ZrTi₅C₆ (P4/mmm), neutral missing C atom (site 3 of 4), cell size N_atoms = 48 / PBEsol / near-Fermi-level density of states (DOS, window half-width ≈ 0.4 eV) 0.189 states/eV per atom